Within LAK on r2SCAN geometries, an H atom (neighbours Zn at 1.93 Å (which has 4 O), Ga at 2.16 Å (4 O); nearest O at 2.29 and 2.40 Å) with the most spin in its sphere at interstitial H (charge 0; as H on metal; nearest metals Zn at 1.9 Å, Ga at 2.2 Å, Ga at 2.8 Å, Ga at 2.9 Å and Ga at 3.0 Å) in amorphous Ga-Zn mixed oxide with a molar Ga-to-Zn ratio of 5:1 (remark: a learned potential made the glass; this form is never the stable one in HSE06) is found to have a net s spin on the atom (in its PAW sphere) of 0.309 electrons.
gaseous n-C3F7OCF=CF2 (name: perfluoro(propyl vinyl ether)) was studied in ωB97M-V//ωB97X-D3(BJ), where its change in the cation's energy on relaxing from the neutral's geometry equals -1.02 eV.
Within r²SCAN, an O atom (bonded to 3 Ga; 2.77 Å from the defect) at an O vacancy holding one H (charge +1; as H on metal; the missing O was bonded to 1 In, 1 Ga and 2 Zn; nearest metals Ga at 1.9 Å, Zn at 2.4 Å, Zn at 2.5 Å, In at 2.8 Å and Ga at 3.3 Å) in amorphous InGaZnO4 (cooled at 270 K/ps) (remark: such values missed their lab check; a learned potential made the glass) is found to have a quadrupole coupling C_Q of ¹⁷O of 5.00 MHz and a field-gradient asymmetry η of 0.48.
An O atom (bonded to 1 In, 1 Ga and 1 Zn at 1.81 to 2.17 Å) in a-In–Ga–Zn–O with cation ratio In:Ga:Zn = 1:3:2 (defect-free, quenched sample 7) was studied in r²SCAN (remark: such values missed their lab check; a learned potential made the glass), where its quadrupole coupling C_Q of ¹⁷O equals 4.69 MHz and its field-gradient asymmetry η equals 0.75.
In substituting for one Si atom at a depth of 0.6 Å in Co/Si-terminated CoSi(100) (In relaxes off the site) was studied in rev-vdW-DF2 (remark: this method missed its lab check on pure metals; the clean slab may be magnetic), where its substitution energy (In taken from gaseous InH3 minus 3/2 H2, Si returned to solid Si) equals -0.95 eV.
Within rev-vdW-DF2, Al(acac)I2 adsorbed on Al/Ir-terminated IrAl(110) (acac: acetylacetonate) (remark: some starts fell apart, so it may be short-lived) is found to have a shortest bond from adsorbate Al to surface Ir of 2.41 Å, a shortest bond from adsorbate Al to surface Al of 2.85 Å, a shortest bond from adsorbate C to surface Ir of 2.14 Å, a shortest bond from adsorbate O to surface Al of 1.98 Å, a shortest bond from adsorbate O to surface Ir of 2.22 Å and a shortest bond from adsorbate I to surface Ir of 2.77 Å.
a C DB backed by three Si atoms near the 4H-SiC(0001)/Al2O3 interface (1.0 Å into the 4H-SiC from interface 2, the C face, (000-1), of 4H-SiC against Al2O3, total charge 0, reaction: C-H → bare C + H in a nearby bond) was studied in r2SCAN + transition-state theory with a kT/h prefactor (remark: one path at one site in one model; the same calculation in HSE06 missed its lab check), where its log10 of the zero-point-corrected forward rate per second (at 125 °C) equals -23.4 and its log10 of the zero-point-corrected forward rate per second (at 400 °C) equals -8.3.
ceria [Fm-3m] (fluorite-type structure, in shear on (001) along [110], other stresses relaxed) was studied in r²SCAN, where its strain energy (at 1.4% shear strain) equals 0.4 meV/atom, its strain energy (at 3.5% shear strain) equals 2.8 meV/atom, its strain energy (at 7% shear strain) equals 11.1 meV/atom, its strain energy (at 10.5% shear strain) equals 24.7 meV/atom, its strain energy (at 14% shear strain) equals 43.3 meV/atom and its strain energy (at 17.5% shear strain) equals 66.1 meV/atom.